We ran ωB97X-D3(BJ) on the saddle point for the gas-phase BCl3 + Si2H6 → BHCl2 + SiH3SiH2Cl ligand-exchange reaction (on the singlet surface) and found that its Si-Cl distance (forming bond) is 2.39 Å and its Si-Cl Mayer bond order (forming bond) is 0.55. We ran ωB97M-V//ωB97X-D3(BJ) on gaseous NbO (name: niobium monoxide) and found that its change in the cation's energy on relaxing from the neutral's geometry is -0.05 eV and its change in the anion's energy on relaxing from the neutral's geometry is -0.01 eV. We ran a collision-limit estimate on r2SCAN-D4//PBE0-D3(BJ) on the gas-phase reaction [SnBr2]2 → 2 SnBr2 (remark: not checked against measurements) and found that its log10 of an upper bound on the high-pressure rate constant in s⁻¹ (200 °C) is 7.1, its log10 of an upper bound on the high-pressure rate constant in s⁻¹ (300 °C) is 9.2 and its log10 of an upper bound on the high-pressure rate constant in s⁻¹ (400 °C) is 10.6. When one adsorbed Cu atom at a step along the close-packed direction of Cu(100) with an alternating Cu–Ru edge is calculated with transition-state theory on r2SCAN+rVV10 with PBEsol's prefactor (remark: this method missed its lab check on barriers; the added element's arrangement is assumed; the prefactor is assumed, and may be tenfold off), the rate per path of descending the step by exchange (25 °C) is 7e+06 s⁻¹, the rate per path of descending the step by exchange (100 °C) is 9.9e+07 s⁻¹, the rate per path of descending the step by exchange (250 °C) is 2e+09 s⁻¹ and the rate per path of descending the step by exchange (400 °C) is 1.1e+10 s⁻¹.